Lu2Sc2N2O3 [Cm, No. 8]
functional: SevenNet-l3i5 (machine-learned potential)
E_form: -2.7 eV per atom

Cs2SeSO5 [P1, No. 1]
functional: G0W0+BSE
lowest direct exciton binding energy: 2.349 eV
first bright exciton energy E_X: 4.780 eV
BSE refractive index at 589 nm: 1.586

Ag2ScAlO4 [P-6m2, No. 187], m/n superlattice, m = 2, n = 2
functional: r²SCAN
average volume per atom: 12 A^3/atom

Pt3TeSSe4 [P3m1, No. 156], +2% (0001) biaxial strain
functional: rVV10
remark: without LO-TO splitting
highest-frequency Γ mode without LO–TO splitting: 261 cm⁻¹

MnPd2Pt [P4/mmm, No. 123]
functional: HSE06
magnetic moment: 1.3 μ_B/atom

Mg5Se4Te [R3m, No. 160]
functional: PBEsol
lowest zone-centre optic mode frequency (negative when imaginary): 28.16 cm⁻¹

Y4Rh4PbSi3 [I4mm, No. 107]
functional: LDA
remark: doubtful: it includes the strain energy of another functional's geometry
E_form: -0.9 eV per atom

Sn2Ge5C [Cmm2, No. 35], +1.6% (100) biaxial strain
functional: AM05+SOC
electronic DOS in a window of about ±0.2 eV centered on the Fermi energy: 0.158 states/eV per atom

ScBiSbInO6 [R3, No. 146]
functional: PBEsol
average volume per atom: 14 A^3/atom

CsMgTlF4 [I4mm, No. 107]
functional: HSE06
average volume per atom: 18 A^3/atom

Ag2Au3Zn [P4/mmm, No. 123]
functional: HSE06
lowest zone-centre optic mode frequency (negative when imaginary): 43.02 cm⁻¹

Mo2PtRh [Pmm2]
functional: SevenNet-0 (machine-learned potential)
average volume per atom: 15 A^3/atom

Al2Te3 [Imm2, No. 44]
functional: PET-MAD-S 1.6 (machine-learned potential)
mean phonon thermal conductivity κ_ph at a temperature of 300 K: 6.498 W m⁻¹ K⁻¹
orientation-averaged phonon thermal conductivity at 300 K for isotopically pure material: 6.815 W m⁻¹ K⁻¹

InB2AlN4 [I-4, No. 82]
functional: PBEsol
compression modulus: 248 GPa

ZrNiCuAl [F-43m, No. 216], -0.75% (001) biaxial strain
functional: PBEsol
electronic DOS in a window of about ±0.2 eV centered on the Fermi energy: 0.444 states/eV per atom
avg. Fermi velocity v_F: 3.731 10⁵ m/s
strain energy per atom: 0.730 meV/atom
mean in-plane stress (negative in compression): -1.213 GPa

CaSeO4 [I41/amd, No. 141]
functional: HSE06
calculated energy band gap: 5.8 eV

HfTaNbC2 [Imm2, No. 44], -1% (001) biaxial strain
functional: MACE-MPA-0 (machine-learned potential)
remark: without LO-TO splitting
highest-frequency Γ mode without LO–TO splitting: 647 cm⁻¹

Sr2ScTaO6 [P4/mmm, No. 123]
functional: MACE-MPA-0 (machine-learned potential)
compression modulus: 150 GPa

Cd2Mg3ZnSe6 [P1, No. 1]
functional: r²SCAN
compression modulus: 52 GPa

Ba4Co2Ag2CN [I4/mmm, No. 139]
functional: LDA
electronic DOS in a window of about ±0.4 eV centered on the Fermi energy: 0.579 states/eV per atom

LaScPt2Zn [I-4m2, No. 119], +1.5% (001) biaxial strain
functional: HSEsol
electronic DOS in a window of about ±0.2 eV centered on the Fermi energy: 0.520 states/eV per atom
strain energy per atom: 4.110 meV/atom
mean in-plane stress (negative in compression): 1.976 GPa

HfTaAg [P4/nmm, No. 129]
functional: r²SCAN
electronic DOS in a window of about ±0.2 eV centered on the Fermi energy: 0.803 states/eV per atom
Drude ħω_p (rms average over x, y and z): 4.684 eV
basal-plane Drude plasma energy ħω_p: 5.119 eV
Drude plasma energy ħω_p along the c axis: 3.661 eV
directionally averaged resistivity–mean free path product: 10.30 10⁻¹⁶ Ω m²
ab-plane ρ × λ: 8.490 10⁻¹⁶ Ω m²

Rb2PdClF2Br [Amm2, No. 38]
functional: PBEsol
E_form: -1.8 eV per atom

Sr4Mn4SnGe3 [I4mm, No. 107]
functional: PET-OMat-S (machine-learned potential)
remark: not the ground state
G_Hill: 23.59 GPa
VRH-averaged elastic modulus E: 52.19 GPa
highest zone-center phonon frequency of the computed cell: 214.9 cm⁻¹
Poisson's ratio from the Hill-averaged bulk and shear moduli: 0.106
polycrystalline longitudinal sound velocity: 3.274 km s⁻¹
S-wave velocity of the polycrystalline material: 2.173 km s⁻¹

Li4CuNCl2 [Immm]
functional: r²SCAN+SOC
calculated energy band gap: 1.4 eV

K4GaBr5 [I4, No. 79]
functional: r²SCAN
electron effective mass m*: 0.63 m₀

AuAgCl6 [R-3, No. 148]
functional: PBEsol
average volume per atom: 24 A^3/atom

ScV5 [Cmmm], on the lattice of ScMo5
functional: HSE06
calculated energy band gap: 0.0 eV

TiGa [P4/mmm, No. 123], lattice fixed to that of TiAl
functional: HSE06
remark: doubtful
electronic DOS in a window of about ±0.2 eV centered on the Fermi energy: 0.509 states/eV per atom

InAl5As3Sb3 [P3m1, No. 156], -1% (11-20) biaxial strain
functional: LDA
average volume per atom: 26 A^3/atom

K2CaCdSb2 [P-4m2, No. 115], uniaxial strain ε = -1.2% along [100]
functional: HSE06
remark: without LO-TO splitting
highest-frequency Γ mode without LO–TO splitting: 210 cm⁻¹

NiAlGe [F-43m], at 16 GPa
functional: N12
average volume per atom: 13 A^3/atom